| formula | case | method | remark | ¹⁷O NMR quadrupolar coupling parameter C_Q [MHz] | asymmetry ηQ of the quadrupole coupling tensor |
|---|---|---|---|---|---|
| amorphous In-Zn-O with In:Zn = 1:2 | O atom (bonded to 2 In and 2 Zn at 1.96 to 2.26 Å), quenched structure 2, no defects | DFT-r2SCAN | such values missed their lab check; a learned potential made the glass | -3.08 | 0.68 |